Simulation summary

A boron interstitial (B_i) in zinc-blende InSb was studied in DD-RSH-CAM, where its distance from the B atom to its nearest neighbour, In (charge +1) equals 2.23 Å.
Boron substituting for phosphorus (B_P) in In4AsP3 (P-43m) (ordered alloy) was studied in r2SCAN+rVV10 (remark: this charge state isn't settled), where its distance from the B atom to its nearest neighbour, In (charge 0) equals 2.33 Å and its displacement of the B atom from the lattice site (charge 0) equals 0.01 Å.